DFT results

A neutral La vacancy (12-fold site) in La3Si2N3O4 [I-4m2] (60-atom cell) was studied in r2SCAN meta-GGA (remark: doubtful), where its cell spin magnetic moment equals 0.327 Bohr magnetons and its largest on-site spin moment equals 0.054 Bohr magnetons. Within PBE0, substitutional Cd on the Ga site in beta-GaS [P6$_3$/mmc, No. 194] (1 out of 16) (remark: doubtful) is found to have a cell spin magnetic moment of 1 Bohr magnetons. Substitutional Sb on the Se site in orthorhombic Cd2 Mg1 S1 Se2 [Imm2, No. 44] (1 out of 10) was studied in DFT (PBEsol), where its cell spin magnetic moment equals 0.999 Bohr magnetons and its largest on-site spin moment equals 0.256 Bohr magnetons. Substitutional Te on the Br site (4-fold site) in tetragonal Br3 Cs1 Li2 [P$\bar{4}$m2, No. 115] (1 out of 24) was studied in r2SCAN+rVV10, where its cell spin magnetic moment equals 1 Bohr magnetons and its largest on-site spin moment equals 0.494 Bohr magnetons. Within N12, a neutral O monovacancy (site 3 of 3) in monoclinic Ni2 O7 P2 [C2/m, No. 12] (33-atom simulation cell) (remark: not the ground state) is found to have a cell spin magnetic moment of 12 Bohr magnetons and a largest on-site spin moment of 1.595 Bohr magnetons. Within DFT-LDA, Co substituting for Hg in zinc-blende HgSe [F-43m] (1 in 27) (remark: doubtful: the moment doesn't fit the electron count, so bands are partly filled on this k-mesh) is found to have a cell spin magnetic moment of 2.831 Bohr magnetons and a largest on-site spin moment of 2.208 Bohr magnetons. Substitutional Te on the Cl site in tetragonal Ca1 Cl2 Cs2 I2 [I4/mmm, No. 139] (1 out of 10) was studied in DFT (PBEsol), where its cell spin magnetic moment equals 1 Bohr magnetons and its largest on-site spin moment equals 0.504 Bohr magnetons. Within DFT (PBEsol), a neutral Co vacancy in WMoIr3Co3 [P-6m2] (24-atom cell) (remark: doubtful) is found to have a cell spin magnetic moment of 3.001 Bohr magnetons. Substitutional In on the Zn site (site 2 of 4) in monoclinic Mg2 S5 Se1 Zn4 [Cm, No. 8] (1 out of 12) was studied in M06-SX (remark: doubtful), where its cell spin magnetic moment equals 1 Bohr magnetons. Substitutional Cl on the O site (site 3 of 5) in orthorhombic O6 Pb2 Sc1 Ta1 [Pmm2, No. 25] (x_Cl = 16.7%) was studied in rSCAN, where its cell spin magnetic moment equals 0.907 Bohr magnetons and its largest on-site spin moment equals 0.111 Bohr magnetons. A neutral La monovacancy in rhombohedral F2 I1 La1 [R$\bar{3}$m, No. 166] (32-atom simulation cell) was studied in r2SCAN meta-GGA, where its cell spin magnetic moment equals 1 Bohr magnetons and its largest on-site spin moment equals 0.220 Bohr magnetons. Substitutional B on the Si site in trigonal C2 Si1 Ti1 [P3m1, No. 156] (1 out of 9) was studied in r2SCANh (remark: doubtful), where its cell spin magnetic moment equals 0.000 Bohr magnetons and its largest on-site spin moment equals 0.000 Bohr magnetons. A neutral Sr antisite on the Bi site in trigonal Bi2 O6 Sr1 [P$\bar{3}$1m, No. 162] (27-atom simulation cell) was studied in r2SCAN meta-GGA, where its cell spin magnetic moment equals 2.999 Bohr magnetons and its largest on-site spin moment equals 0.386 Bohr magnetons. A neutral Sc monovacancy (site 1 of 2) in tetragonal In3 N6 Sc2 Y1 [P4mm, No. 99] (48-atom simulation cell) was studied in DFT-LDA, where its cell spin magnetic moment equals 1.077 Bohr magnetons and its largest on-site spin moment equals 0.344 Bohr magnetons. A neutral Al monovacancy (site 1 of 4) in monoclinic ordered In$_{0.375}$Ga$_{0.125}$Al$_{0.5}$As [Pm, No. 6] (32-atom simulation cell) was studied in DD-r2SCANH (remark: doubtful), where its cell spin magnetic moment equals 0.500 Bohr magnetons and its largest on-site spin moment equals 0.405 Bohr magnetons. Within HSE06 hybrid DFT, a neutral native F interstitial in orthorhombic F4 Li1 V1 [Cmmm, No. 65] (24-atom simulation cell) is found to have a cell spin magnetic moment of 7 Bohr magnetons and a largest on-site spin moment of 1.804 Bohr magnetons. Within DFT-LDA, a neutral Sn monovacancy in cubic Br6 Cs2 Hg1 Sn1 [Fm$\bar{3}$m, No. 225] (40-atom simulation cell) (remark: doubtful) is found to have a cell spin magnetic moment of 0.000 Bohr magnetons. Within r2SCAN meta-GGA, Ni substituting for Au in SrAu4Sn [F-43m] (1 in 16) is found to have a cell spin magnetic moment of 1 Bohr magnetons and a largest on-site spin moment of 0.734 Bohr magnetons. Pb substituting for Bi in NaBiZr2O6 [R3] (1 in 4) was studied in DFT-LDA, where its cell spin magnetic moment equals 0.999 Bohr magnetons and its largest on-site spin moment equals 0.216 Bohr magnetons. A neutral native Ca interstitial in rhombohedral Ca1 P1 S3 [R$\bar{3}$, No. 148] (40-atom simulation cell) was studied in RS-DDH (remark: doubtful), where its cell spin magnetic moment equals 2 Bohr magnetons. Substitutional S on the N site in rhombohedral Cl11 N3 P4 [R3, No. 146] (1 out of 6) was studied in BEEF-vdW, where its cell spin magnetic moment equals 1 Bohr magnetons and its largest on-site spin moment equals 0.242 Bohr magnetons. Substitutional Pt on the Si site in beta-Mg$_2$SiO$_4$ (1 out of 8) was studied in r2SCAN meta-GGA, where its cell spin magnetic moment equals 2 Bohr magnetons and its largest on-site spin moment equals 0.816 Bohr magnetons. Within r2SCAN meta-GGA, substitutional Na on the Ca site in a sheet of At1 Ca1 F1 (1 out of 8) (remark: doubtful: the moment doesn't fit the electron count, so bands are partly filled on this k-mesh) is found to have a cell spin magnetic moment of 0.635 Bohr magnetons and a largest on-site spin moment of 0.111 Bohr magnetons. A neutral La monovacancy in rhombohedral Ir1 La6 O12 [R$\bar{3}$, No. 148] (38-atom simulation cell) was studied in DFT (PBEsol), where its cell spin magnetic moment equals 3 Bohr magnetons and its largest on-site spin moment equals 0.718 Bohr magnetons.